Calculated properties

Calculations on a 2D slab of WSSe with r²SCAN+D3(BJ)-ATM yield a computed largest eigenvalue gap in the neighborhood of the Fermi level of 1.840 eV and a computed occupied-unoccupied gap of 1.840 eV.